Task: estimate the DFT (PBEsol) result for tetragonal Mg4HfZrFe2Rh8 [No. 139].
Answer: volume per atom 14.7 Å³ per atom

Q: What does SevenNet-0 (machine-learned potential) give for Cr2WCo5 [Cmmm]?
A: The shear modulus (VRH average) is 58.65 GPa, the VRH-averaged elastic modulus E is 160.9 GPa, the Poisson's ratio from the Hill-averaged bulk and shear moduli is 0.372, the longitudinal sound velocity vl (polycrystalline) is 5.231 km/s, the polycrystalline transverse sound velocity is 2.363 km/s and the elastic-constant Debye temperature TD is 351.4 K.

Q: What does DFT (PBEsol) give for Au2SiSe2S [Cmc21]?
A: The me* is 0.43 m_e.

Task: estimate the DFT (PBEsol) result for GaAl4As5 [I-4m2].
Answer: calculated direct gap Eg,dir 1.341 eV